{"formula": "OH-terminated α-cristobalite SiO2(101) with 4.9 single Si-OH groups per nm²", "case": "band of the bend of OH bonded to Si (mixed with the Si-O stretch of OH bonded to Si; motion of the slab's own bonds; 4 modes per cell) at the reacting site before the step O-H* + RuCpEt(CO)2 → O-Ru(C5H5)(CO)2* + C2H6, 1.6 nm² supercell", "xc": "DFT (PBEsol)", "remark": "not checked against measurements; rough, from few k-points", "infrared intensity (per cell, summed over both in-plane directions) [km/mol]": 410}